DFT results

transition-state theory on RPBE with PBEsol's prefactor predicts that a single W adatom on W(110) with Cr in a quarter of its top layer (remark: not checked against measurements; the slab's magnetism may be an artefact; the added element's arrangement is assumed) has a per-path rate constant for hopping in the lowest-barrier direction at 25 °C of 6.7e-12 s⁻¹, a per-path rate constant for hopping in the lowest-barrier direction at 100 °C of 3.4e-07 s⁻¹, a per-path rate constant for hopping in the lowest-barrier direction at 250 °C of 0.080 s⁻¹ and a per-path rate constant for hopping in the lowest-barrier direction at 400 °C of 75 s⁻¹.
transition-state theory on r2SCAN+rVV10 with PBEsol's prefactor gives a single Co adatom on Mo(110) with Cr in a quarter of its top layer (remark: not checked against measurements; functionals disagree on its spin; the added element's arrangement is assumed) a per-path rate constant for hopping in the lowest-barrier direction at 25 °C of 410000 s⁻¹, a per-path rate constant for hopping in the lowest-barrier direction at 100 °C of 9.2e+06 s⁻¹, a per-path rate constant for hopping in the lowest-barrier direction at 250 °C of 3.2e+08 s⁻¹ and a per-path rate constant for hopping in the lowest-barrier direction at 400 °C of 2.3e+09 s⁻¹.
transition-state theory on r2SCAN+rVV10 gives a single Co atom adsorbed on Nb(100) (remark: this method missed its lab check on barriers) a per-path rate constant for hopping in the lowest-barrier direction at 25 °C of 0.00019 s⁻¹, a per-path rate constant for hopping in the lowest-barrier direction at 100 °C of 0.34 s⁻¹, a per-path rate constant for hopping in the lowest-barrier direction at 250 °C of 1800 s⁻¹ and a per-path rate constant for hopping in the lowest-barrier direction at 400 °C of 200000 s⁻¹.
transition-state theory on PBEsol predicts that a single Co adatom on Pt(111) under 1.5% of biaxial tension (remark: not checked against measurements) has a per-path rate constant for hopping in the lowest-barrier direction at 25 °C of 1e+08 s⁻¹, a per-path rate constant for hopping in the lowest-barrier direction at 100 °C of 8.5e+08 s⁻¹, a per-path rate constant for hopping in the lowest-barrier direction at 250 °C of 9.6e+09 s⁻¹ and a per-path rate constant for hopping in the lowest-barrier direction at 400 °C of 3.7e+10 s⁻¹.
transition-state theory on RPBE with r2SCAN+rVV10's prefactor predicts that a single Cl atom adsorbed on Os(0001) (remark: the same calculation in r2SCAN+rVV10 missed its lab check on barriers) has a per-path rate constant for hopping in the lowest-barrier direction at 25 °C of 9.7e+09 s⁻¹, a per-path rate constant for hopping in the lowest-barrier direction at 100 °C of 3.2e+10 s⁻¹ and a per-path rate constant for hopping in the lowest-barrier direction at 250 °C of 1.2e+11 s⁻¹.
transition-state theory on r2SCAN+rVV10 with PBEsol's prefactor predicts that a single Co adatom on Ru(1 ML, pseudomorphic)/Rh(111) (remark: not checked against measurements; the program warned about an electronic state; the slab's magnetism may be an artefact; the added element's arrangement is assumed) has a per-path rate constant for hopping in the lowest-barrier direction at 25 °C of 8.1e+08 s⁻¹, a per-path rate constant for hopping in the lowest-barrier direction at 100 °C of 4.3e+09 s⁻¹, a per-path rate constant for hopping in the lowest-barrier direction at 250 °C of 2.8e+10 s⁻¹ and a per-path rate constant for hopping in the lowest-barrier direction at 400 °C of 8e+10 s⁻¹.
transition-state theory on r2SCAN+rVV10 predicts that an isolated Si atom adsorbed on the basal plane of single-layer 1T-HfSe₂ (remark: this method missed its lab check on barriers; may depend on the cell and k-mesh) has a per-path rate constant for hopping in the lowest-barrier direction at 25 °C of 1300 s⁻¹, a per-path rate constant for hopping in the lowest-barrier direction at 100 °C of 110000 s⁻¹, a per-path rate constant for hopping in the lowest-barrier direction at 250 °C of 1.8e+07 s⁻¹ and a per-path rate constant for hopping in the lowest-barrier direction at 400 °C of 3e+08 s⁻¹.
transition-state theory on HSE06//r2SCAN+rVV10 with r2SCAN+rVV10's prefactor gives a single Cr adatom on Si(111), with one Cl on each top Si atom (remark: the same calculation in r2SCAN+rVV10 missed its lab check on barriers; the adatom is metastable, as it's lower once it enters or rearranges the surface; the program warned about an electronic state) a per-path rate constant for hopping in the lowest-barrier direction at 25 °C of 1.3e+11 s⁻¹.
transition-state theory on r2SCAN+rVV10 predicts that a single Co adatom on Cu(110) under 3% of biaxial compression (remark: not checked against measurements; the prefactor is assumed, and may be tenfold off) has a per-path rate constant for hopping in the lowest-barrier direction at 25 °C of 8.6e+08 s⁻¹, a per-path rate constant for hopping in the lowest-barrier direction at 100 °C of 4.9e+09 s⁻¹, a per-path rate constant for hopping in the lowest-barrier direction at 250 °C of 3.5e+10 s⁻¹ and a per-path rate constant for hopping in the lowest-barrier direction at 400 °C of 1.1e+11 s⁻¹.
transition-state theory on PBEsol with r2SCAN+rVV10's prefactor gives a single P atom adsorbed on Al(111) (remark: the same calculation in r2SCAN+rVV10 missed its lab check on barriers) a per-path rate constant for hopping in the lowest-barrier direction at 25 °C of 1.3e+07 s⁻¹, a per-path rate constant for hopping in the lowest-barrier direction at 100 °C of 1.8e+08 s⁻¹, a per-path rate constant for hopping in the lowest-barrier direction at 250 °C of 3.5e+09 s⁻¹ and a per-path rate constant for hopping in the lowest-barrier direction at 400 °C of 1.8e+10 s⁻¹.
transition-state theory on PBEsol gives a single Cl atom adsorbed on Pd(100) (remark: the same calculation in r2SCAN+rVV10 missed its lab check on barriers) a per-path rate constant for hopping in the lowest-barrier direction at 25 °C of 1.4e+08 s⁻¹, a per-path rate constant for hopping in the lowest-barrier direction at 100 °C of 9.9e+08 s⁻¹, a per-path rate constant for hopping in the lowest-barrier direction at 250 °C of 8.9e+09 s⁻¹ and a per-path rate constant for hopping in the lowest-barrier direction at 400 °C of 3e+10 s⁻¹.
transition-state theory on PBEsol with r2SCAN+rVV10's prefactor gives a single tungsten adatom on Ta(110) whose surface layer is a quarter Ag (remark: not checked against measurements; the added element's arrangement is assumed) a per-path rate constant for hopping in the lowest-barrier direction at 25 °C of 1.6e-10 s⁻¹, a per-path rate constant for hopping in the lowest-barrier direction at 100 °C of 4.9e-06 s⁻¹, a per-path rate constant for hopping in the lowest-barrier direction at 250 °C of 0.62 s⁻¹ and a per-path rate constant for hopping in the lowest-barrier direction at 400 °C of 420 s⁻¹.
transition-state theory on r2SCAN+rVV10 with RPBE's prefactor predicts that a single adsorbed aluminum atom on (111)-oriented nickel strained 1.5% in biaxial tension (remark: not checked against measurements; only a scale, as the barrier is under 3 kT) has a per-path rate constant for hopping in the lowest-barrier direction at 100 °C of 1.8e+11 s⁻¹, a per-path rate constant for hopping in the lowest-barrier direction at 250 °C of 4.1e+11 s⁻¹ and a per-path rate constant for hopping in the lowest-barrier direction at 400 °C of 6.4e+11 s⁻¹.
transition-state theory on r2SCAN+rVV10 gives a single Pt atom adsorbed on TiN(111) with a monolayer of NH in the positions the next N layer would occupy (remark: this method missed its lab check on barriers; a lower site may have been missed; the adatom is metastable, as it's lower once it enters or rearranges the surface; it has partly or wholly broken a bond of the surface; an idealized termination; the prefactor is assumed, and may be tenfold off; only a scale, as the barrier is under 3 kT) a per-path rate constant for hopping in the lowest-barrier direction at 250 °C of 5.7e+11 s⁻¹ and a per-path rate constant for hopping in the lowest-barrier direction at 400 °C of 1.4e+12 s⁻¹.
transition-state theory on PBEsol with r2SCAN+rVV10's prefactor gives a single Ni atom adsorbed on Au(100) (remark: the same calculation in r2SCAN+rVV10 missed its lab check on barriers) a per-path rate constant for hopping in the lowest-barrier direction at 25 °C of 7.2e-08 s⁻¹, a per-path rate constant for hopping in the lowest-barrier direction at 100 °C of 0.00069 s⁻¹, a per-path rate constant for hopping in the lowest-barrier direction at 250 °C of 24 s⁻¹ and a per-path rate constant for hopping in the lowest-barrier direction at 400 °C of 7700 s⁻¹.
transition-state theory on r2SCAN+rVV10 predicts that a single Sn adatom on 1L-MoTe₂ (remark: this method missed its lab check on barriers; a lower route may have been missed; functionals disagree on its spin; the prefactor is assumed, and may be tenfold off; only a scale, as the barrier is under 3 kT) has a per-path rate constant for hopping in the lowest-barrier direction at 400 °C of 1.2e+12 s⁻¹.
transition-state theory on r2SCAN+rVV10 gives an adsorbed Cu monomer on N-modified Ru(0001) (¼ ML N) (remark: not checked against measurements; the slab's magnetism may be an artefact; the added element's arrangement is assumed; the prefactor is assumed, and may be tenfold off) a per-path rate constant for hopping in the lowest-barrier direction at 25 °C of 1.2e+10 s⁻¹, a per-path rate constant for hopping in the lowest-barrier direction at 100 °C of 5.4e+10 s⁻¹ and a per-path rate constant for hopping in the lowest-barrier direction at 250 °C of 3.1e+11 s⁻¹.
transition-state theory on RPBE with r2SCAN+rVV10's prefactor predicts that a single Sb atom adsorbed on Ag(100) (remark: the same calculation in r2SCAN+rVV10 missed its lab check on barriers) has a per-path rate constant for hopping in the lowest-barrier direction at 25 °C of 1.7 s⁻¹, a per-path rate constant for hopping in the lowest-barrier direction at 100 °C of 470 s⁻¹, a per-path rate constant for hopping in the lowest-barrier direction at 250 °C of 280000 s⁻¹ and a per-path rate constant for hopping in the lowest-barrier direction at 400 °C of 9.8e+06 s⁻¹.
transition-state theory on rev-vdW-DF2 with r2SCAN+rVV10's prefactor gives a single W adatom on monolayer WSe2 under 1.5% of biaxial tension (remark: the same calculation in r2SCAN+rVV10 missed its lab check on barriers; a closer site of lower spin may have been missed; the adatom is metastable, as it's lower once it enters or rearranges the surface) a per-path rate constant for hopping in the lowest-barrier direction at 25 °C of 2.9e+06 s⁻¹, a per-path rate constant for hopping in the lowest-barrier direction at 100 °C of 5.2e+07 s⁻¹, a per-path rate constant for hopping in the lowest-barrier direction at 250 °C of 1.4e+09 s⁻¹ and a per-path rate constant for hopping in the lowest-barrier direction at 400 °C of 8.7e+09 s⁻¹.
transition-state theory on rev-vdW-DF2 with r2SCAN+rVV10's prefactor gives a H monomer on bare TiC(100) (remark: the same calculation in r2SCAN+rVV10 missed its lab check on barriers) a per-path rate constant for hopping in the lowest-barrier direction at 25 °C of 9.3e-05 s⁻¹, a per-path rate constant for hopping in the lowest-barrier direction at 100 °C of 0.17 s⁻¹, a per-path rate constant for hopping in the lowest-barrier direction at 250 °C of 800 s⁻¹ and a per-path rate constant for hopping in the lowest-barrier direction at 400 °C of 87000 s⁻¹.
transition-state theory on rev-vdW-DF2 with r2SCAN+rVV10's prefactor gives a Re monomer on bare GaN(10-10) (remark: the same calculation in r2SCAN+rVV10 missed its lab check on barriers; the adatom is metastable, as it's lower once it enters or rearranges the surface; assumes that the spin changes freely along the path) a per-path rate constant for hopping in the lowest-barrier direction at 25 °C of 1.2e-06 s⁻¹, a per-path rate constant for hopping in the lowest-barrier direction at 100 °C of 0.0071 s⁻¹, a per-path rate constant for hopping in the lowest-barrier direction at 250 °C of 140 s⁻¹ and a per-path rate constant for hopping in the lowest-barrier direction at 400 °C of 34000 s⁻¹.
transition-state theory on RPBE gives a single Ge atom adsorbed on Fe(100) (remark: the same calculation in r2SCAN+rVV10 missed its lab check on barriers) a per-path rate constant for hopping in the lowest-barrier direction at 25 °C of 0.0016 s⁻¹, a per-path rate constant for hopping in the lowest-barrier direction at 100 °C of 2.0 s⁻¹, a per-path rate constant for hopping in the lowest-barrier direction at 250 °C of 6300 s⁻¹ and a per-path rate constant for hopping in the lowest-barrier direction at 400 °C of 550000 s⁻¹.
transition-state theory on PBEsol with r2SCAN+rVV10's prefactor predicts that a lone tin adatom on otherwise adsorbate-free β-Si₃N₄(0001) (remark: the same calculation in r2SCAN+rVV10 missed its lab check on barriers; the surface is metastable, as it has a lower form) has a per-path rate constant for hopping in the lowest-barrier direction at 25 °C of 0.0091 s⁻¹, a per-path rate constant for hopping in the lowest-barrier direction at 100 °C of 7.2 s⁻¹, a per-path rate constant for hopping in the lowest-barrier direction at 250 °C of 14000 s⁻¹ and a per-path rate constant for hopping in the lowest-barrier direction at 400 °C of 970000 s⁻¹.
transition-state theory on HSE06//r2SCAN+rVV10 with r2SCAN+rVV10's prefactor predicts that one Pt adatom on the clean monoclinic HfO₂(-111) surface (remark: the same calculation in r2SCAN+rVV10 missed its lab check on barriers; the adatom is metastable, as it's lower once it enters or rearranges the surface) has a per-path rate constant for hopping in the lowest-barrier direction at 25 °C of 0.0022 s⁻¹, a per-path rate constant for hopping in the lowest-barrier direction at 100 °C of 2.9 s⁻¹, a per-path rate constant for hopping in the lowest-barrier direction at 250 °C of 10000 s⁻¹ and a per-path rate constant for hopping in the lowest-barrier direction at 400 °C of 980000 s⁻¹.